Computed values

Pd9NiSn2 (space group P4/mmm), Cd substituting for Pd (site 2 of 4), 11.1% Cd / PBEsol+DMFT / highest instantaneous on-site magnetic moment of the d electrons 1.050 Bohr magnetons
lanthanum copper oxide LaCu₂O₄ (space group I4₁/a, #88) / PBEsol+DMFT / highest instantaneous on-site magnetic moment of the d electrons 0.864 Bohr magnetons
LaNiO3 (space group R-3c), (11-20) surface, 8.1 Å film / PBEsol+DMFT / highest instantaneous on-site magnetic moment of the d electrons 1.387 Bohr magnetons
copper niobium oxide Cu₃Nb₂O₈ (space group P1̄, #2) / PBEsol+DMFT (remark: not the ground state) / highest instantaneous on-site magnetic moment of the d electrons 0.978 Bohr magnetons